1. the gas-phase dissociation RuCl(CO)⁻ → Ru(CO) + Cl⁻: ωB97M-V//ωB97X-D3(BJ) (remark: not checked against measurements) dissociation energy at 0 K 2.41 eV
2. gas-phase decomposition of the In(SiH$_{3}$)$_{2}$⁻ anion to SiH$_{3}$⁻ and neutral In(SiH$_{3}$): ωB97M-V//ωB97X-D3(BJ) (remark: not checked against measurements) dissociation energy at 0 K 1.85 eV
3. gas-phase dissociation SiMe2(OSiMe3)⁺ → SiMe(OSiMe3)⁺ + CH3: ωB97M-V//ωB97X-D3(BJ) (remark: not checked against measurements) dissociation energy at 0 K 4.13 eV
4. formation of the S⁺ fragment ion from gaseous WSCl⁺ by neutral loss of WCl: ωB97M-V//ωB97X-D3(BJ) (remark: not checked against measurements) dissociation energy at 0 K 7.55 eV
5. gas-phase Cl-loss channel [SbOCl$_{3}$]⁺ → [SbOCl$_{2}$]⁺ (isomerized) + Cl: ωB97M-V//ωB97X-D3(BJ) (remark: not checked against measurements) dissociation energy at 0 K 1.70 eV
6. the gas-phase dissociation FeH2(CO)2⁻ → FeH(CO)2⁻ + H: ωB97M-V//ωB97X-D3(BJ) (remark: not checked against measurements; unsure, as CCSD(T) disagrees; spin-contaminated) dissociation energy at 0 K 2.44 eV
7. the gas-phase dissociation ZnI⁻ → Zn + I⁻: ωB97M-V//ωB97X-D3(BJ) (remark: not checked against measurements) dissociation energy at 0 K 0.39 eV
8. the gas-phase dissociation MoCl4⁻ → MoCl3⁻ + Cl: ωB97M-V//ωB97X-D3(BJ) (remark: not checked against measurements) dissociation energy at 0 K 3.71 eV